Computed values

At the DFT-PBEsol level, orthorhombic GeSi15 (Amm2) (-2.4% biaxial strain in the (010) plane) shows a lattice constant a of 3.769 Å, a lattice constant b of 7.840 Å, a lattice constant c of 21.25 Å, a density of 2.612 g/cm³, a mean distance to the nearest neighbour of 2.325 Å and a shortest distance from Si to its first shell of neighbours of 2.320 Å.

At the LDA (VWN) level, Ta2Ru2PtCo3 (C2/m) shows a calculated band gap of 0.00 eV.